| Compound | Case | Functional | Remark | Result |
|---|---|---|---|---|
| W diffusion along the coincident-site Ru(0001)/TiN(111) heterointerface (N-terminated TiN) | 16:13 surface unit cells, twist angle 13.9°, in-plane strain in TiN of 0.3% and 0.3% | RPBE | the same calculation in r2SCAN missed its lab check; an idealized interface | segregation energy relative to the most stable site in bulk Ru (negative = favourable) -0.86 eV |
| Si segregated to the (213̄1) twin boundary in hexagonal close-packed Ru | 1.07 at/nm² of solute | r2SCAN | this method missed its lab check | min. E_seg, E(most stable segregation site) − E(most stable site in bulk Ru) -1.13 eV |
| Mo diffusion along the coincidence interface of Ru(0001) with Ta-terminated WC-type TaN(0001) | 16:13 surface unit cells, twist angle 13.9°, in-plane strain in TaN of 2.2% and 2.2% | PBEsol | the same calculation in r2SCAN missed its lab check; an idealized interface; metastable, as the host can rebuild around the defect | segregation energy relative to the most stable site in bulk Ru (negative = favourable) -0.12 eV |
| Cu diffusion along the coincidence interface of Ru(0001) with β-Si3N4(0001) | matched at 25:3 surface cells, rotated by 30°, Si3N4 strained by 2.6% and 2.6% | r2SCAN | this method missed its lab check; an idealized interface | segregation energy relative to the most stable site in bulk Ru (negative = favourable) -0.97 eV |